Within r²SCAN, the (116) TiCo2Al5 surface (I4/mmm) is found to have a work function Φ of 4.33 eV. Au5Al4 (Immm) was studied in r²SCAN, where its ΔHf equals -0.30 eV/atom. Within HSE06, Mg7FeV8O16 (P-1) is found to have a ρ of 4.79 g/cm³ and an energy relative to competing phases of 36 meV atom⁻¹. Within r²SCAN, CsBa2Ta3O10 (P4/mmm) is found to have a modulus of rigidity (G) of 53 GPa and a Young's modulus (Y) of 135 GPa. Within r²SCAN, Sc3Co2Ga9 (Immm) is found to have a volume of 15.7 Å3/atom. Within r²SCAN, Ti3In (P21/m) is found to have a theoretical band gap of 0.00 eV. Within r2SCAN+rVV10, the neutral point defect V_Zn in Ag2ZnSnSeS3 (Cm) (Zn-rich) is found to have an E_f of 2.80 eV. Within r²SCAN, the (11-1) LiBaB3S6 surface (Cc) is found to have a surface formation energy of 0.30 J/m2. the (110) BiIn3Te2 surface (I4/mmm) was studied in r2SCAN+rVV10, where its surface formation energy equals 0.40 J/m2. PrPt3P (P4/nmm) was studied in r²SCAN, where its ρ equals 13.77 g/cm³, its energy relative to competing phases equals -4 meV atom⁻¹ and its DOS at EF equals 0.41 per eV per atom. the (110) A-site-ordered perovskite SrCu3Fe4O12 surface was studied in r²SCAN, where its surface formation energy equals 0.98 J/m2. Th2OsI (R-3m) was studied in r2SCAN+rVV10, where its modulus of rigidity (G) equals 16 GPa and its Young's modulus (Y) equals 45 GPa. Mg3ZnSe4 (P-43m) was studied in r2SCAN+rVV10, where its theoretical band gap equals 2.78 eV. Within r2SCAN+rVV10, Ca5Sn2As6 (Pbam) is found to have a modulus of rigidity (G) of 21 GPa and a Young's modulus (Y) of 55 GPa. TiAl2 (Cmmm) was studied in r2SCAN+rVV10, where its elongation ratio of the Wulff shape equals 1.06, its degree of flatness of the equilibrium particle shape equals 1.05, its ⟨γ⟩_Wulff equals 1.865 J/m2, its formation energy E_f of 5 nm NPs equals -0.229 eV/atom and its particle sphericity from the Wulff construction equals 0.92. Within an optimally tuned hybrid with spin-orbit coupling, Sr4Hf3TiO12 (P-1) is found to have a theoretical band gap of 5.09 eV. Within RPBE, CuRh2Te4 (Fd-3m) (remark: +1.76 eV on another face) is found to have a ΔE_O (RPBE) of 1.366 eV. Within RPBE, the (113) Zr2IrGa8 surface (P4/mmm) (remark: on (113), next to Ga and Zr) is found to have a ΔE‡(N2* dissociation, RPBE) of 2.45 eV, a RPBE activation energy for N2 dissociation from the gas phase of 2.10 eV, a final-state energy EFS for N2 dissociation (adjacent fragments, RPBE) of 0.47 eV and a RPBE transition-state energy for N2 dissociation of 2.104 eV. ScIn2 (Cmmm) was studied in r2SCAN+rVV10, where its volume equals 22.2 Å3/atom. CaCoC2 (Amm2) was studied in r²SCAN, where its volume equals 12.4 Å3/atom. Nb2Se2S (P21/m) was studied in r2SCAN+rVV10, where its magnetization M equals 0.00 μB per atom. Within r²SCAN, the point defect Se_i in Ti8GaC4 (I4/m) is found to have a Se binding energy (one added atom) of 0.16 eV, a volume occupied by a single inserted Se atom of 22.7 Å³ and a net spin moment change of the simulation cell after inserting one selenium atom of 0.00 μ_B. the (100) Ba2Ir3O8 surface (C2/m) was studied in r2SCAN+rVV10, where its surface formation energy equals 0.84 J/m2. Sc3OsC4 (Immm) was studied in r²SCAN, where its ρ equals 6.72 g/cm³, its energy relative to competing phases equals 2 meV atom⁻¹, its cohesive energy (E_coh) equals 6.88 eV/atom and its DOS at EF equals 0.28 per eV per atom.